Simulation summary

a-SiO₂ (4.1 OH/nm²), reaction O-H* + Ru(cymene)(chd) → O-Ru(cymene)(chd·H)* (Ru(cymene)(chd) = (1,3-cyclohexadiene)(p-cymene)ruthenium) at a full inhibitor layer of acetic acid (bound by AcOH + OH* → C2H3O2* + H2O; 3.4 per nm²), less one molecule per cell,, lateral cell area: 1.45 nm² by rev-vdW-DF2//r2SCAN+rVV10 (remark: not checked against measurements; an unconfirmed saddle; one patch of a glass that a learned potential made; the slab has a lower form) -> transition-state energy referenced to the reactants at infinite separation -0.13 eV, reaction barrier from the adsorbed state 0.71 eV, ΔE‡ shift of the TS level by the inhibitor (inhibited − uninhibited, best site on each) 0.35 eV
the gas-phase dissociative electron attachment e⁻ + GaF(NH2) → GaF + NH2⁻ by r2SCAN-D4//ωB97X-D3(BJ) (remark: not checked against measurements) -> minimum energy thermochemically required for the reaction at 0 K 0.73 eV
S-covered Cu(111) at a coverage of 18.2 S atoms/nm², starting from the clean surface, lateral cell area of 0.66 nm² by r2SCAN+rVV10 (remark: a rebuilt layer, which a real surface needn't reach) -> mean net Bader charge on added S coordinated to 5 Cu and lying more than 0.6 Å below at least one of them -0.75 e, d_avg(S–Cu) for introduced S bound to 5 Cu (the highest of them more than 0.6 Å above that S) 2.319 angstrom
bare Ru(0001), reaction Hf(OtBu)4 → C16H35HfO4* + H* (by C-H scission; Hf(OtBu)4 = tetrakis(tert-butoxo)hafnium) at a full inhibitor layer of (dimethylamino)trimethylsilane (bound by SiMe3(NMe2) → SiC5H14N* + ½ H2; 1.9 per nm²), 1.57 nm² cell, gas at 10 Pa by transition-state theory on optB88-vdW//r2SCAN+rVV10 (remark: not checked against measurements; an unconfirmed saddle; the inhibitors move aside, over an unknown barrier; with estimated vibrations) -> kB T² d ln k/dT for the reaction from the adsorbed state at 250 °C 0.79 eV, common logarithm of the forward reaction rate coefficient (per second, from the adsorbed state) at 250 °C 3.7, lg(k_rev/s⁻¹), T = 250 °C 5.9, log10 of the reaction probability per surface collision at 250 °C -10.5
the aqueous equilibrium [Pb(H2O)6]²⁺ + C2H3N3 ⇌ [Pb(C2H3N3)(H2O)5]²⁺ + H2O, ligand, in any protonation state: 1,2,4-triazole by DLPNO-CCSD(T)/CBS//B3LYP-D4 plus ωB97M-V/SMD solvation with no outer waters (remark: the same calculation in ωB97M-V/SMD missed its lab check; the method's mean absolute error on like measurements is 9.5 log units) -> binding constant expressed as log10 K at 25 °C -0.9
gas-phase reaction SnCl3(NSi2H6) → SnCl3 + NSi2H6, NSi2H6: disilylamido by ωB97M(2)//PBE0-D3(BJ) (remark: not checked against measurements) -> bond dissociation energy at 298 K (as an enthalpy) 339.9 kJ mol⁻¹
elementary step CH₃NCH₂* + O* → CH₃NCH* + OH* on Mo(111) by optB88-vdW//rev-vdW-DF2 (remark: the same calculation in rev-vdW-DF2 missed its lab check) -> transition-state energy relative to the separately adsorbed reactants 1.06 eV
Si₃N₄, recoil event initiated on the silicon sublattice, β-Si₃N₄ crystal structure, CN = 4 (N), 182-atom box at 0 K, [-0.9 -0.1 1 -0.09] recoil, 56° from a direct hit on a bonded neighbour, N atom 3.0 Å downrange at a lateral offset of 1.3 Å by r2SCAN molecular dynamics -> peak displacement of the struck atom (35.7 eV recoil) 3.15 angstrom, peak displacement of the struck atom (42.8 eV recoil) 3.72 angstrom, peak displacement of the struck atom (51.4 eV recoil) 4.56 angstrom, peak displacement of the struck atom (61.6 eV recoil) 4.90 angstrom, peak displacement of the struck atom (74 eV recoil) 5.51 angstrom, peak displacement of the struck atom (81 eV recoil) 10.42 angstrom